First-principles data

Compound; Symmetry; System; Theory; Result
NbW2MoS8; P3m1; -0.5% biaxial strain in the (0001) plane; r2SCAN+D3(BJ); "electronic DOS in a window of about ±0.4 eV centered on the Fermi energy 0.195 states/eV per atom; ΔE vs. the undeformed cell 0.887 meV/atom; average in-plane stress (tensile positive) -1.440 GPa"
monoclinic Al3 Ga1 Sc2 Si4 Ta2; C2; (001) plane strained biaxially by -2%; DFT (PBEsol); electronic DOS in a window of about ±0.4 eV centered on the Fermi energy 0.651 states/eV per atom